DFT results

Crystal; Space group; System; Theory; Remark; Defect formation energy [eV]
Li6O2ClBr; P4/mmm; neutral bromine-on-chlorine antisite defect, 40-atom cell, chemical potentials of the pure elements; PET-OMat-S (machine-learned potential); -; 0.70
marcasite-type FeP2; Pnnm; neutral P vacancy, 24-atom cell, P-rich; PET-OMat-S (machine-learned potential); -; 3.30
3R-molybdenum ditelluride; -; neutral molybdenum vacancy, 36-atom host supercell, Mo-rich regime; vdW-DF-cx; doubtful: it includes the strain energy of another functional's geometry; 3.40
fergusonite yttrium niobate; -; neutral yttrium vacancy, 24-atom cell, chemical potentials of the pure elements; r²SCAN; -; 15.80
Sb2AsS2; C2/m; neutral antimony-on-arsenic antisite defect, 30-atom cell, chemical potentials of the pure elements; optB88-vdW; doubtful: it includes the strain energy of another functional's geometry; 0.20
body-centered tetragonal carbon; -; neutral interstitial fluorine, 32-atom cell, chemical potentials of the pure elements; LDA; -; 7.00
TiSe (titanium monoselenide); P63/mmc; neutral interstitial boron, 36-atom host supercell, Ti-rich regime; PBEsol; -; 2.87
yttrium scandium aluminum nitride YSc3Al2N6; P3m1; neutral scandium vacancy (site 2 of 3), 48-atom cell, chemical potentials of the pure elements; r²SCAN; -; 9.96